Calculations on a free-standing [10-10] nanowire (d = 0.55 nm) of osmium (space group No. 194) (8-atom repeat unit) with r2SCAN (remark: magnetic here, unlike the bulk, perhaps spuriously) yield an average relaxation-induced bond strain with respect to the ideal as-cut geometry of -4.8 % and a maximum wire width measured from nucleus to nucleus of 4.0 Å.